The reaction Si-Si + HCl → Si-Cl + H-Si of one molecule with one Si-Si bond in SiOₓ glass (x = 1.75, simulated as Si₄₀O₇₀) (one bond (d = 2.3 Å) picked for its low-lying product, attacked Si with 3 O and 1 Si neighbours, leaving Si with 3 O and 1 Si neighbours at 110°, 110°, 111° to the bond) was studied in r2SCAN+rVV10 (remark: barely checked against measurements; the glass is a bond-switching model; other bonds change too; probably about 0.2 eV too low, to judge by coupled cluster on molecules; the highest of 2 saddles), where its transition-state energy (relative to the free gas and the empty glass) equals 1.87 eV and its activation barrier (from the molecule's lowest state beside the bond) equals 2.32 eV. Within rev-vdW-DF2 on r2SCAN+rVV10 geometries, the reaction Si-C + HBr → Si-Br + H-C of one molecule with one Si-C bond in non-crystalline SiOCN with 11 atom % H (represented by Si₄₀O₄₀N₁₈C₁₀H₁₄) (lowest identified by screening such bonds) (remark: barely checked against measurements; the glass is a bond-switching model; probably about 0.2 eV too low, to judge by coupled cluster on molecules) is found to have a transition-state energy (relative to the free gas and the empty glass) of 0.65 eV. Within rev-vdW-DF2 on r2SCAN+rVV10 geometries, the reaction Si-O + H2S → Si-SH + H-O of one molecule with one Si-O bond in porous methylated silica glass (SiCOH) containing two CH3 groups per three Si (modeled by Si₂₇C₁₈O₄₅H₅₄) (one representative site, d(Si–O) = 1.62 Å, ∠Si–O–Si = 141°, attacked Si bound to 3 O + 1 C, leaving O to 2 Si) (remark: barely checked against measurements; the glass is a bond-switching model; probably about 0.2 eV too low, to judge by coupled cluster on molecules) is found to have a transition-state energy (relative to the free gas and the empty glass) of 1.63 eV and an activation barrier (from the molecule's lowest state beside the bond) of 1.91 eV. Within rev-vdW-DF2 on r2SCAN+rVV10 geometries, the reaction Ge-Se + HF → Ge-F + H-Se of one molecule with one Ge-Se bond in amorphous GeSe network (single typical bond, r = 2.4 Å, nearest neighbors 2 Se + 2 Ge for the attacked Ge and 2 Ge for the leaving Se, θ(Ge–Se–Ge) = 96°) (remark: barely checked against measurements; a learned potential made the glass; probably about 0.2 eV too low, to judge by coupled cluster on molecules; the attacked bond doesn't fully break) is found to have a transition-state energy (relative to the free gas and the empty glass) of 0.91 eV and an activation barrier (from the molecule's lowest state beside the bond) of 1.20 eV.